Calculated properties

At the PET-OMAD-S (machine-learned potential) level, AuGaClBr3 [P1] shows a lowest zone-center optical phonon frequency (negative if imaginary) of 20.62 cm^-1.
At the PET-OMat-S (machine-learned potential) level, Nb₂Mo₃Ru₃ [Cmmm, orthorhombic] shows a lowest zone-center optical phonon frequency (negative if imaginary) of 56.82 cm^-1.
According to SOGGA, IrPd₃ [Pm3̄m, cubic] has a lowest zone-center optical phonon frequency (negative if imaginary) of 146.7 cm^-1.
According to PET-MAD-S 1.6 (machine-learned potential), ordered Ga₀.₅In₀.₅S [R3̄m, rhombohedral] has a lowest zone-center optical phonon frequency (negative if imaginary) of -32.73 cm^-1.
According to PET-OMAD-S (machine-learned potential), Ge₃Sn₆C [R3m, rhombohedral] has a lowest zone-center optical phonon frequency (negative if imaginary) of 25.93 cm^-1.
At the DFT (PBEsol) level, In₂CN₂O₂ [P6₃/mmc, hexagonal] shows a lowest zone-center optical phonon frequency (negative if imaginary) of 18.73 cm^-1, a relative permittivity εr (electronic contribution, averaged over directions) of 4.854, a long-wavelength index of refraction (isotropic average) of 2.203 and a birefringence n∥ − n⊥ relative to the optic axis of 0.472.
At the SevenNet-0 (machine-learned potential) level, SrOsF₆ [R3̄m, rhombohedral] shows a lowest zone-center optical phonon frequency (negative if imaginary) of -63.41 cm^-1.
According to SevenNet-0 (machine-learned potential), Pb2SnHgTe4 [R-3m] has a lowest zone-center optical phonon frequency (negative if imaginary) of 20.36 cm^-1.
According to DFT (PBEsol), SrCo₂Ga₂ [Fddd, orthorhombic] has a lowest zone-center optical phonon frequency (negative if imaginary) of 61.92 cm^-1.
According to r2SCAN meta-GGA, Nb₃CrAl₂C₂ [P3m1, trigonal] has a lowest zone-center optical phonon frequency (negative if imaginary) of 89.31 cm^-1.
At the r2SCAN meta-GGA level, manganese diboride [P6/mmm, hexagonal] (remark: not the ground state; doubtful) shows a lowest zone-center optical phonon frequency (negative if imaginary) of 338.2 cm^-1.
At the HSE06 hybrid DFT level, Mo₂CrNbN₄ [P3̄m1, trigonal] shows a lowest zone-center optical phonon frequency (negative if imaginary) of 137.0 cm^-1.
According to DFT (PBEsol), ScSeO [P1̄, triclinic] has a lowest zone-center optical phonon frequency (negative if imaginary) of 86.54 cm^-1.
At the CHGNet 0.3.0 (machine-learned potential) level, Sc₂VAsO₈ [I4̄, tetragonal] shows a lowest zone-center optical phonon frequency (negative if imaginary) of 144.0 cm^-1.
According to MACE-MPA-0 (machine-learned potential), Ga₂BN₃ [Imm2, orthorhombic] (7.5 GPa) has a lowest zone-center optical phonon frequency (negative if imaginary) of 155.2 cm^-1.
At the PET-OMat-S (machine-learned potential) level, RuNi₃Si₂ [P6̄m2, hexagonal] shows a lowest zone-center optical phonon frequency (negative if imaginary) of -68.58 cm^-1.
At the PET-OMAD-S (machine-learned potential) level, PtCuAsO [P4/nmm, tetragonal] shows a lowest zone-center optical phonon frequency (negative if imaginary) of 26.50 cm^-1.
According to MACE-MPA-0 (machine-learned potential), Na₆Fe₂O₅ [Cm, monoclinic] has a lowest zone-center optical phonon frequency (negative if imaginary) of -54.65 cm^-1.
At the PET-OMAD-S (machine-learned potential) level, Sc₄BP₂ [I4/mmm, tetragonal] shows a lowest zone-center optical phonon frequency (negative if imaginary) of 102.2 cm^-1.
At the PET-MAD-S 1.6 (machine-learned potential) level, RbNCO [R3m, rhombohedral] (lattice parameters set to KNCO values) shows a lowest zone-center optical phonon frequency (negative if imaginary) of 147.2 cm^-1.
At the SOGGA11 level, ordered Hg₀.₇₅Mg₀.₂₅S [Amm2, orthorhombic] shows a lowest zone-center optical phonon frequency (negative if imaginary) of 28.46 cm^-1.
At the MACE-MPA-0 (machine-learned potential) level, PtCo₂Ni₂Si₁₀ [R3m, rhombohedral] shows a lowest zone-center optical phonon frequency (negative if imaginary) of 35.21 cm^-1.
According to PET-OMat-S (machine-learned potential), InGaS₂Se [Cm, monoclinic] has a lowest zone-center optical phonon frequency (negative if imaginary) of 37.65 cm^-1.
At the HSE06+D3(BJ) level, C₇H₅IO₂ [P2₁, monoclinic] (4.5 GPa) shows a lowest zone-center optical phonon frequency (negative if imaginary) of 42.90 cm^-1.